- low-density amorphous InGaZnO4 (5.53 g/cm³), In atom (bonded to 5 O at 2.06 to 2.29 Å), sample 6, generated by quenching, no defect introduced: LAK on r²SCAN geometries (remark: such values missed their lab check, which had only other elements; a learned potential made the glass) ¹¹⁵In quadrupolar coupling constant C_Q 216 MHz